Compound & Symmetry & System & Functional & Remark & Result \\
\hline
Cu2Al3 & P-3m1 & Al vacancy & PBEsol & not checked against measurements; its lowest form is Cu vacancy plus Cu on Al's site & binding energy (positive if they attract) (Cu vacancy and Cu on Al's site) 0.18 eV \\
CHCHCHCHCHCH on Mo(110) & - & - & rev-vdW-DF2 & - & shortest bond from adsorbate C to surface Mo 2.17 Å; shortest bond from adsorbate H to surface Mo 2.08 Å; C-H bond length within the adsorbate 1.15 Å; longest C-C bond length within the adsorbate 1.48 Å \\
hydrogen–vacancy complex (one H in V_O) in low-density amorphous InGaZnO$_{4}$ with ρ = 4.75 g/cm³ & - & mean over sites & HISS & a learned potential made the glass; not checked against measurements & reaction energy per H of filling the vacancy from H2 gas (negative if favourable) (charge 0 when empty and +1 when filled, Fermi level at the conduction band minimum) 0.11 eV; reaction energy per H of filling the vacancy from H2 gas (negative if favourable) (charge +2 when empty and +1 when filled, Fermi level at the conduction band minimum) -1.45 eV \\
amorphous In-Zn-O with In:Zn = 2:1 & - & In atom (bonded to 5 O; 3.50 Å from the defect) (the lower in coupling of 2 such) at interstitial H (charge -1; as H on metal; nearest metals Zn at 1.6 Å, Zn at 1.7 Å, In at 3.0 Å, Zn at 3.3 Å and In at 3.4 Å) & HSE06 on r2SCAN geometries & such values missed their lab check, which had only other elements; a learned potential made the glass; usually not the lowest form at this charge & quadrupole coupling C_Q of ¹¹⁵In 289 MHz \\
diamond cubic silicon & - & substitutional Fe impurity (Fe$_{\mathrm{Si}}$), net spin 3 μB at charge +1 and 4 μB at charge 0 & DD-r2SCAN & the spin is unsure; such values missed their lab check & relaxation energy (charge +1, from the geometry of charge 0) 0.06 eV; Huang Rhys factor (charge +1, from the geometry of charge 0) 3.3; effective phonon energy (charge +1, along the +1/0 configuration coordinate) 19 meV; relaxation energy (charge 0, from the geometry of charge +1) 0.08 eV; Huang Rhys factor (charge 0, from the geometry of charge +1) 3.9; effective phonon energy (charge 0, along the +1/0 configuration coordinate) 20 meV \\
(1,5-cyclooctadiene)(ethylcyclopentadienyl)iridium adsorbed on bare Cu(111) & - & coverage 0.67 per nm², intact & vdW-DF2 & the same calculation in r2SCAN+rVV10 missed its lab check & adsorption energy (negative if bound) -0.75 eV \\
Si-covered Rh(111) surface (atomic Si adlayer) & - & 1.01 nm² cell & rev-vdW-DF2 & - & mean formation energy per adsorbate (1.0 per nm², against SiH4(g) and H2(g)) -1.49 eV; mean formation energy per adsorbate (4.0 per nm², against SiH4(g) and H2(g)) -1.46 eV; mean formation energy per adsorbate (6.0 per nm², against SiH4(g) and H2(g)) -1.43 eV; mean formation energy per adsorbate (7.9 per nm², against SiH4(g) and H2(g)) -1.41 eV; mean formation energy per adsorbate (9.9 per nm², against SiH4(g) and H2(g)) -1.34 eV; mean formation energy per adsorbate (11.9 per nm², against SiH4(g) and H2(g)) -1.21 eV \\
In substituting for Ti at the head-to-tail 90° (101) domain wall in tetragonal PbTiO$_{3}$ & - & charge -1, defect at (0.5, 0.5, 0.5) of the non-polar parent's cell, one defect per 89 Å² of wall & PBEsol on r2SCAN+rVV10 geometries & not checked against measurements; the periodic cell distorts the wall's potential step; uncorrected for its images' field, which can attract the wall & binding energy to the wall (positive if they attract) 0.103 eV; size of its energy difference between the two domains 0.000 eV \\
dissociation of ZrF(OH)$_{2}$⁻ into Zr(OH)$_{2}$⁻ and F in the gas phase & - & - & ωB97M-V//ωB97X-D3(BJ) & not checked against measurements & dissociation energy at 0 K 6.81 eV \\
amorphous In-Ga-Zn-O (In:Ga:Zn = 1:2:1) & - & In atom (neighbours O at 2.14, 2.27, 2.28, 2.33 and 2.33 Å; H at 1.79 and 2.40 Å; nearest metal Ga at 3.05 Å; 1.79 Å from the defect) at an O vacancy holding two H (charge 0; as two H on metals; the missing O was bonded to 1 In, 2 Ga and 1 Zn; nearest metals Zn at 1.9 Å, Ga at 2.0 Å, In at 2.2 Å, Ga at 3.0 Å and Ga at 3.2 Å) & r2SCAN & not checked against measurements; a learned potential made the glass; includes a lasting rearrangement of the glass; with the core hole its sign may differ & initial-state In 1s binding-energy shift (relative to its element's mean in the defect-free film) 0.07 eV; initial-state In 1s binding-energy shift (relative to the same atom without the defect) -0.22 eV \\
organosilicate glass (SiCOH) in porous form (methyl:Si = 2:3, cell formula Si$_{27}$C$_{18}$O$_{45}$H$_{54}$) & - & reaction Si-CH3 + H2O → Si-OH + CH4 of one molecule with one Si-CH3 bond, at one 1.84 Å bond picked for a low product, with the attacked Si bonded to 3 O and 1 C, and the leaving C to 3 H and 1 Si at angles of 110°, 111° and 111° to the bond, in the product & r2SCAN+rVV10 & the glass is a bond-switching model & distance from the attacked Si to the molecule's O 1.62 Å \\
HfRuP & P$\bar{6}$2m, no. 189 & - & RPBE + Boltzmann transport & the same calculation in r2SCAN missed its lab check; the phonons aren't converged; the lattice has imaginary phonons at 295 K in one or more functionals; the mean free path is too short for Boltzmann transport to be reliable & phonon-limited resistivity at 373 K (along a) 750 μΩ cm; phonon-limited resistivity at 373 K (along c) 135 μΩ cm; phonon-limited resistivity at 373 K (averaged over directions) 298 μΩ cm \\